First-principles data

* La6Gd2O11 in P63/mmc, (0001) surface: r2SCAN meta-GGA ionization energy 3.9 eV
* Ti<sub>4</sub>CrFeC<sub>4</sub>H<sub>2</sub> in #99: DFT (PBEsol) density 5.37 g/cm³, energy above competing phases 78 meV/atom, states at Fermi level 0.28 per eV per atom